First-principles data

GaInN$_2$ in P$\bar{4}$m2, tetragonal, $\mathrm{Si_{Ga}}$ center, under -2% of biaxial strain in the (001) plane, 1 in 8
functional: PET-OMat-S (machine-learned potential)
substitution energy E$_{sub}$: -1.34 eV